Compound; Symmetry; Case; Functional; Remark; Result
single Ni atom on free-standing monolayer 1H-MoS2 with a V_MoS3 vacancy complex (one Mo and three neighbouring S, cut from the upper face); -; -; rev-vdW-DF2 on r2SCAN+rVV10 geometries; the same calculation in r2SCAN+rVV10 missed its lab check; "maximum binding energy over all sites, relative to the free atom (positive = bound) 5.41 eV; ΔE at the most stable site, relative to an adatom on the defect-free sheet -1.99 eV"
5-layer stack of BN in Ab Ca Bc Ca Ab stacking; -; registry given bottom first, anions in caps; HSE06-D3(BJ) on r2SCAN+rVV10 geometries; not checked against measurements; "ΔV (top vacuum − bottom vacuum) 0.0 mV; vertical 2D polarization (up is positive) 0.000 pC/m"
I_Se in free-standing monolayer InSe; -; -; HSE06; "a carrier spreads over the cell; such sites, shapes and spins missed their lab check"; "total spin magnetization for charge state 0 1 μ_B; distance from I to the nearest In atom, charge state q = 0 2.99 angstrom; Bader net charge on iodine in charge state 0 -0.45 e"
alpha-quartz SiO2; P3221; C on Si's site, charge -1, spin 1/2, about C1 symmetry, nucleus: Si with 4 O at 1.61 to 1.63 Å, 2.63 Å from the atom with the most spin; PBEsol on HSE06 geometries; "this charge is never the stable one; the isotropic part lacks core polarization"; "Si-29 contact hyperfine constant -18.5 MHz; ²⁹Si anisotropic HFCC A_aniso (A∥ = A_iso + 2A_aniso) -2.17 MHz"
reaction Cu(hfac)2* → Cu(CF3C(O)CC(CF3)O)(hfac)* + H* on Al-terminated θ-CuAl2(001); -; hfac: hexafluoroacetylacetonate; rev-vdW-DF2; "the surface itself rearranges; it probably has a faster way to split"; "length of the breaking C-H bond in the transition state 1.80 angstrom; magnitude of the imaginary vibrational wavenumber at the saddle point, slab kept rigid 1317 cm⁻¹; Bader charge on the adsorbate in the transition state (net) -6.15 e; ΔE_ZPE‡ for the forward reaction -0.23 eV"
amorphous Al2O3 film with W(110) top and bottom electrodes and 6.2 × 10¹⁴ cm⁻² of extra oxygen; -; model's 7 O atoms bonded to four Al in the amorphous Al2O3 in a stack; PBEsol on r2SCAN geometries; "atoms' shifts narrowly missed their lab check; one small model of the interface; the stack has a lower, rebuilt form; the shift's zero is unsure by a few tenths of an eV"; "avg. initial-state O 1s BE shift vs. the mean BE in a-Al2O3, 3–5.5 Å from the metal 0.45 eV; O 1s ΔBE (initial state, min) vs. the a-Al2O3 average at 3–5.5 Å from the metal -0.21 eV; upper end of the range of initial-state O 1s XPS shifts relative to the mean line 3 to 5.5 Å away from the metal in amorphous Al2O3 1.31 eV"
amorphous In-Zn oxide (In:Zn = 5:1); -; "O atom (bonded to 3 In; 2.83 Å from the defect) at an O vacancy (charge 0; the missing O was bonded to 3 In and 1 Zn; nearest metals In at 1.8 Å, Zn at 2.4 Å, In at 2.6 Å, In at 2.7 Å and In at 3.0 Å)"; r2SCAN; "such values missed their lab check; a learned potential made the glass; it may ionize in a larger cell"; "oxygen-17 quadrupolar coupling C_Q 4.83 MHz; asymmetry parameter η of the electric field gradient tensor 0.60"
an isolated pair of neutral Pd and Hf atoms; -; lowest electronic state found, head-on collision, by centre-of-mass energy; scalar-relativistic CCSD(T); "not checked against measurements; lacks spin-orbit coupling, which matters here"; "r_min at 1 eV 1.799 angstrom; r_min at 3 eV 1.728 angstrom; r_min at 10 eV 1.587 angstrom; r_min at 30 eV 1.401 angstrom"
melt-quenched amorphous InGaZnO4 (quench rate 3 K/ps); -; "O atom (neighbours Zn at 1.98 Å (which has 4 O), In at 2.08 Å (5 O), In at 2.13 Å (5 O), In at 2.54 Å (4 O); 3.09 Å from the defect) at an O vacancy (charge 0; the missing O was bonded to 3 In; nearest metals In at 1.9 Å, In at 2.0 Å, In at 2.1 Å, Zn at 2.9 Å and Ga at 3.4 Å)"; r2SCAN; "such values missed their lab check; a learned potential made the glass"; "oxygen-17 quadrupolar coupling C_Q -2.83 MHz; asymmetry parameter η of the electric field gradient tensor 0.60"
an extra Cl atom in amorphous WN; -; mean over cells, most stable site half filled in equilibrium with ideal Cl2 gas; RPBE on rescaled r2SCAN geometries; "not checked against measurements; a most stable site has a host atom moved to another place, and a lower one may have been missed; the glass itself settled at a site, which makes this unsure; a learned potential made the glass"; "log10 of the gas pressure in bar at 25 °C 24.7; log10 of the gas pressure in bar at 100 °C 21.6; log10 of the gas pressure in bar at 400 °C 16.1"
aqueous oxidation of the Si-Si bond of SiF-Si across the dimer of a nine-atom cage cut from Si(100) and capped with H (a cluster model of silicon) by peracetic acid; -; 3 additional explicit water molecules, 1 M etchant, stepwise oxidation; ωB97M-V/SMD//B3LYP-D4; this method missed its lab check; "ΔG_RC relative to isolated reactants (T = 25 °C) 22.0 kJ mol⁻¹; ΔG_TS1 referenced to the separate reactants (Si–O bond making and H transfer, T = 25 °C) 65.3 kJ mol⁻¹; G(adduct intermediate) − G(separated reactants) at 25 °C 64.0 kJ mol⁻¹; Gibbs energy at 25 °C of the 2nd TS (forming bond Si–O, breaking bonds Si–Si and O–O, 2 hydrogen transfers) minus that of the separated reactants 69.9 kJ mol⁻¹; free energy of the product complex with respect to the isolated reactants at 25 °C -491.5 kJ mol⁻¹"
2H-MoSe2 (P63/mmc) substitutionally doped with niobium to 6.7×10²⁰ cm⁻³ (4.17% of the molybdenum sites); -; neutral dopants periodically arranged in the layered bulk, cell fixed to the undoped r2SCAN+rVV10 one, spin-orbit interaction omitted; LAK on r2SCAN+rVV10 geometries; "the same calculation in HSE06 missed its lab check; the sampled k-points may miss some valleys"; "hole conductivity effective mass 1.05 m0; unscreened plasma frequency 0.941 eV"
gaseous Nb2Cl6O2 in the saturated vapor over solid NbOCl3; -; P-421m chain phase, primitive cell of 4 formula units; rev-vdW-DF2; "this method missed its lab check on differences between like compounds; melting and decomposition are ignored; the crystal's vibrations may need more k-points; this functional's sublimation energies depend on the pseudopotentials"; vapour-phase mole fraction at the temperature where the vapour pressure reaches 1 Torr 1.8e-05
Al1 Ru1; Pm-3m; unsupported Ø 1.47 nm nanowire with [100] axial orientation, made, modeled as a periodic Al19Ru19 cell of 38 atoms; r2SCAN; "this method missed its lab check on elements' work functions; magnetic here, unlike the bulk, perhaps spuriously"; electron work function 4.34 eV
H_i defect in amorphous In-Ga-Zn oxide, cation ratio In:Ga:Zn = 4:1:1; -; mean of the values at the individual sites; HSE06 + transition-state theory with r2SCAN prefactors; "a learned potential made the glass; not checked against measurements"; "common logarithm of the proton jump frequency in s⁻¹ from one O to another over the lowest barrier, charge state +1, at 100 °C 6.6; common logarithm of the proton jump frequency in s⁻¹ from one O to another over the lowest barrier, charge state +1, at 250 °C 8.4; common logarithm of the proton jump frequency in s⁻¹ from one O to another over the lowest barrier, charge state +1, at 400 °C 9.5"
Zr; P6_3/mmc; interstitial Ru atom (Ru_i); r2SCAN; -; "Ru site moment, m(Ru) 0.0 μ_B; defect relaxation volume 17.1 Å³; d_min(Ru-Zr) 2.37 angstrom"
amorphous Ga2O3; -; "Ga atom (neighbours O at 1.90, 1.93, 1.94, 1.98 and 2.01 Å; nearest metal Ga at 2.81 Å; 5.56 Å from the defect) at interstitial H (charge 0; as a hydroxyl; nearest metals Ga at 2.4 Å, Ga at 2.6 Å, Ga at 2.6 Å, Ga at 3.2 Å and Ga at 3.2 Å)"; r2SCAN; "a learned potential made the glass; this form is never the stable one in HSE06"; "N_s↑ − N_s↓ in the atom's PAW sphere 0.005 electrons; p contribution to the atom's net spin in its projector augmented-wave (PAW) sphere 0.002 electrons; n_d↑ − n_d↓ in the atom's PAW sphere 0.001 electrons"
K adatom on a freestanding 2H-WSe2 monolayer; -; -; HSE06; "depends on the cell's size; not checked against measurements"; binding energy of the free neutral atom to the sheet (positive if bound) 0.90 eV
Si(100)-2×1:H, with a single H on every dimer atom; -; inhibitor layer of acetic acid (bound by AcOH + H* → C2H3O2* + H2), supercell area of 1.18 nm²; r2SCAN+rVV10; "this method missed its lab check on layers' densities and losses; this layer may not form"; coverage at saturation, defined by site exhaustion or by further molecules gaining over 0.5 eV less than the first 6.8 molecules per nm²
amorphous In-Ga-Zn oxide (In:Ga:Zn = 1:3:6); -; "O atom (bonded to 1 Ga and 2 Zn; 3.16 Å from the defect) at an O vacancy (charge +2; the missing O was bonded to 1 In and 2 Zn; nearest metals In at 2.3 Å, Zn at 2.6 Å, Zn at 2.9 Å, Zn at 2.9 Å and Zn at 3.1 Å)"; r2SCAN; "such values missed their lab check; a learned potential made the glass"; "oxygen-17 quadrupolar coupling C_Q 6.19 MHz; asymmetry parameter η of the electric field gradient tensor 0.16"
amorphous phase of In-Ga-Zn-O with 1:3:2 cation stoichiometry; -; "O atom (neighbours Ga at 1.84 Å (which has 4 O), Ga at 1.88 Å (3 O), Ga at 2.18 Å (5 O); 2.96 Å from the defect) at an O vacancy (charge +1; the missing O was bonded to 3 Ga; nearest metals Ga at 1.7 Å, Ga at 1.9 Å, Ga at 2.2 Å, Ga at 3.4 Å and Ga at 3.5 Å)"; HSE06 on r2SCAN geometries; "a learned potential made the glass; this form is never the stable one in HSE06"; "N_s↑ − N_s↓ in the atom's PAW sphere 0.006 electrons; p contribution to the atom's net spin in its projector augmented-wave (PAW) sphere 0.089 electrons"
O3 W1; P2_1/c; substitutional Ru impurity at the W site (Ru_W); r2SCAN with HSE06 band edges; "less sure for a partly filled d or f shell; the host's gap is unsure"; "trap level E_t − E_v (0/1-) 1.56 eV; trap depth E_c − E_t (0/1-) 1.54 eV; trap level E_t − E_v (1-/2-) 2.16 eV; trap depth E_c − E_t (1-/2-) 0.95 eV"
the gas-phase protolysis Ni(CH2CHCH2)Cp + HI → NiCpI + CH3CHCH2; -; -; r2SCAN-D4//ωB97X-D3(BJ); the same calculation in ωB97M-V missed its lab check on activation energies; enthalpy of the singlet transition state relative to the separated reactants at 298 K 23.8 kJ mol⁻¹
clean C54-TiSi2(001); -; "tricarbonyl(trimethylenemethane)ruthenium adsorbed on a full inhibitor layer of 3-hexyne (bound by hexyne → C6H9* + H*; 2.6 per nm²), less one molecule per cell,, 1.57 nm² slab cell, gas phase at 10 Pa"; transition-state theory on rev-vdW-DF2//r2SCAN+rVV10; "not checked against measurements; the slab has a lower form; with estimated vibrations"; log10 of the equilibrium site occupancy (fraction of sites) by the intact molecule at 250 °C, neglecting reactions -6.7